Simulation summary

According to G0W0 with the Bethe-Salpeter equation (from r²SCAN), hexagonal InAlO3 in P6_3/mmc has a G0W0-BSE energy of the first direct exciton of 4.89 eV and a calculated electron–hole binding energy counted in the optical gap E_opt of 0.31 eV.

At the G0W0 with the Bethe-Salpeter equation (from r²SCAN) level, rhombohedral CaTi2SnO6 in R3 shows a G0W0-BSE energy of the first direct exciton of 2.77 eV and a calculated electron–hole binding energy counted in the optical gap E_opt of 0.33 eV.

According to G0W0 with the Bethe-Salpeter equation (from r²SCAN), monoclinic SrHg3Ti4O12 in C2/m has a G0W0-BSE energy of the first direct exciton of 2.79 eV and a calculated electron–hole binding energy counted in the optical gap E_opt of 0.47 eV.

According to G0W0 with the Wannier-Mott model (from r²SCAN), Ga2AlP3 in P63mc (remark: with the binding by the Wannier-Mott model) has a G0W0-BSE energy of the first direct exciton of 2.79 eV.

At the G0W0 with the Wannier-Mott model (from r²SCAN) level, cubic Rb4Au3Br in Im-3m shows a G0W0-BSE energy of the first direct exciton of 2.84 eV.

At the G0W0 with the Bethe-Salpeter equation (from r²SCAN) level, RhTa13O34 in P1 shows a G0W0-BSE energy of the first direct exciton of 1.89 eV and a binding energy Eb of the lowest singlet exciton (G₀W₀ bands) of 1.35 eV.

At the G0W0 with the Wannier-Mott model (from r²SCAN) level, SnGeS2 in Pmn21 (remark: with the binding by the Wannier-Mott model) shows a G0W0-BSE energy of the first direct exciton of 1.69 eV.

At the G0W0 with the Wannier-Mott model (from r²SCAN) level, orthorhombic ZnIrSbS2 in Pca2_1 (remark: with the binding by the Wannier-Mott model) shows a G0W0-BSE energy of the first direct exciton of 2.28 eV.

According to G0W0 with the Wannier-Mott model (from r²SCAN), LaGaN2 in P21/c has a G0W0-BSE energy of the first direct exciton of 3.75 eV.

According to G0W0 with the Wannier-Mott model (from r²SCAN), cubic BeTe in F-43m (remark: with the binding by the Wannier-Mott model) has a G0W0-BSE energy of the first direct exciton of 5.02 eV.

At the G0W0 with the Bethe-Salpeter equation (from r²SCAN) level, AlN in F-43m shows a G0W0-BSE energy of the first direct exciton of 6.10 eV and a calculated electron–hole binding energy counted in the optical gap E_opt of 0.22 eV.

According to G0W0 with the Bethe-Salpeter equation (from r²SCAN), triclinic RhTa9O24 in P1 has a G0W0-BSE energy of the first direct exciton of 1.95 eV and a binding energy Eb of the lowest singlet exciton (G₀W₀ bands) of 1.28 eV.